1. amorphous SiO2 of ordinary density, built by bond switching, one H2O molecule, at one cell's lowest site, centred 2.93 Å from the nearest atom of the undisturbed glass, closest contact H to O 2.04 Å, at rest: r2SCAN+rVV10 (remark: the glass is a bond-switching model) highest harmonic frequency of the guest (host atoms fixed) 3790 cm^-1, 2nd highest harmonic frequency of the guest (host atoms fixed) 3690 cm^-1, harmonic vibrational frequency of the guest's 3rd highest mode with the glass atoms frozen 1630 cm^-1, 4th highest harmonic frequency of the guest (host atoms fixed) 440 cm^-1, 5th highest harmonic frequency of the guest (host atoms fixed) 390 cm^-1, 6th highest harmonic frequency of the guest (host atoms fixed) 310 cm^-1